Calculated properties

Compound & Space group & Method & Field gradient Vzz (Ir) [×10²¹ V/m²] & Field gradient's asymmetry (Ir) \\
\hline
orthorhombic BaIr₂In₃ & Cmcm & r2SCAN & -18.4 & 0.06 \\